DFT results

Formula & Theory & Remark & Thermal conductivity (Allen-Feldman, 600 K) [W/(m·K)] \\
\hline
amorphous Ge$_{22}$Te$_{78}$ & r2SCAN+rVV10 & a learned potential made the glass; this method failed its lab check; its conductivities tend to be low & 0.129 \\